We ran r2SCAN meta-GGA on a hexagonal TaSnSe₂(112̄0) slab (P6̄m2) (10.2 Å film) and found that its nearest-neighbor distance averaged over all atoms is 2.646 angstrom, its separation of the film's two opposite outermost atomic planes is 9.056 angstrom and its min. internuclear distance is 2.447 angstrom.
When a hexagonal Ti₅Ru(101̄0) slab (P6₃/mmc) (4.7 Å film) is calculated with r2SCAN meta-GGA, the nearest-neighbor distance averaged over all atoms is 2.535 angstrom, the separation of the film's two opposite outermost atomic planes is 3.171 angstrom and the min. internuclear distance is 2.493 angstrom.
When a film, in (112̄0) orientation, of SrPtAs (about 11 Å thick (on the ordered crystal's own axes), with Ca for the outermost Sr) is calculated with DFT (PBEsol), the nearest-neighbor distance averaged over all atoms is 2.630 angstrom, the thickness between the outermost atoms is 8.822 angstrom and the shortest interatomic distance between a substituted site and the remainder of the film is 3.073 angstrom.
We ran r2SCAN meta-GGA on a hexagonal Ni₃C(112̄0) slab (P6₃22) (6.8 Å film) and found that its nearest-neighbor distance averaged over all atoms is 1.831 angstrom, its separation of the film's two opposite outermost atomic planes is 5.813 angstrom and its min. internuclear distance is 1.780 angstrom.